| formula | system | theory | C_Q(¹⁴N) [MHz] | atomic spin population (Voronoi partitioning) [electrons] |
|---|---|---|---|---|
| aluminum nitride (AlN) | Sr_Al center, charge 0, spin 1/2, about Cs symmetry, nucleus: N with 4 Al at 1.85 to 1.90 Å, 2.73 Å from the atom with the most spin, mean of 2 alike | r²SCAN on HSE06 geometries | -0.14 | 0.056 |